Simulation summary

AsP, Pb substituting for As in a sheet, 1 in 16; DFT (r2SCAN); substitution energy: 1.17 eV
WC-type zirconium monotelluride, Cd substituting for Zr (Cd_Zr), 1 in 18; PET-OMAD-S (machine-learned potential); substitution energy: 2.34 eV